DFT results

α-cristobalite SiO2(101) slab bearing 4.9 single silanols (≡Si-OH) per square nanometer of surface, band of the O-H stretch of weakly hydrogen-bonded OH bonded to Si (the higher in wavenumber of 2 such; 2 modes per cell) at the reacting site before the step O-H* + Hf(OEt)4 → O-Hf(OEt)3* + EtOH, 1.6 nm² supercell by r2SCAN+rVV10 (remark: such values missed their lab check in r2SCAN+rVV10) -> intensity-weighted mean harmonic frequency 3773 1/cm, harmonic wavenumber after deuteration (H → D) 2747 1/cm